Simulation summary

| compound | case | functional | remark | change in the ferromagnetic slab's spin moment on coating [μB per molecule] |
|---|---|---|---|---|
| Ni(111) (clean surface) | ordered monolayer of the alcohol C10H5F17O (R-OH → RO* + ½ H2, R = 1H,1H,2H,2H-perfluorodecyl), surface density 2.4 molecules per nm², 1 in each cell | BEEF-vdW on rev-vdW-DF2 geometries | not checked against measurements; uncertain by about 0.2 μB | 0.1 |